## ordered Sn0.25Ge0.75S0.5Te0.5 in #6, antimony incorporated on the germanium sublattice (next to 1 S), substituted fraction x = 1/12
MS-PBEl results
remark: doubtful: it includes the strain energy of another functional's geometry
energy of substitution: 0.63 eV

## Y4CuIn in #11, strontium incorporated on the yttrium sublattice (12-fold site), substituted fraction x = 1/16
PET-OMat-S (machine-learned potential) results
energy of substitution: 0.43 eV

## CuAlSTe in #24, cadmium incorporated on the aluminum sublattice, substituted fraction x = 1/8
PBEsol results
energy of substitution: 0.93 eV

## Ba2Ir3O9 in #197, nitrogen incorporated on the oxygen sublattice (site 1 of 2), substituted fraction x = 1/18
SevenNet-0 (machine-learned potential) results
energy of substitution: 3.10 eV